Hf-O cleavage reaction in the wet etch of Hf silicate by aqueous OH⁻ (model cluster HfF3-OSi(OH)3), extra explicit H2O: 3, etchant: 1 mol/L, reaction type: hydrolysis / LC-ωPBE-D3(BJ)/SMD//B3LYP-D4 (remark: this method missed its lab check; the change with temperature is unreliable; the metal has fewer neighbors than in many solids, so may react far more easily than its film; the metal may hold too few waters; ωB97M-V's barriers on metals are below measured ones; forms with a further bridge, which can be much lower, were left out) / lg(k/s⁻¹) per bond from Eyring theory at 80 °C and c(etchant) = 1 mol/L: 5.5
the aqueous oxidation of the Si-Si bond of Si(OH)3-SiH2OH (a cluster model of silicon) by H2O2, 3 further explicit waters, etchant at 1 mol/L, multistep oxidation / DLPNO-CCSD(T)/CBS//B3LYP-D4 plus ωB97M-V/SMD solvation (remark: this method missed its lab check; the change with temperature is unreliable) / lg(k/s⁻¹) per bond from Eyring theory at 80 °C and c(etchant) = 1 mol/L: -2.1